Computed values

| Compound | Symmetry | Method | D(E) averaged from about 0.4 eV below to about 0.4 eV above EF [states/eV per atom] |
|---|---|---|---|
| ordered Ta0.5Nb0.5 | #141 | r2SCAN+SOC | 1.361 |